Q: What does r²SCAN give for CaPb₂Hf₃O₉ in #65 (under 1.5 GPa pressure)?
A: The volume is 13.7 Å3/atom.

Task: estimate the rVV10 result for Mn3FePd4 in P4/mmm (remark: not the ground state).
Answer: volume 15.0 Å3/atom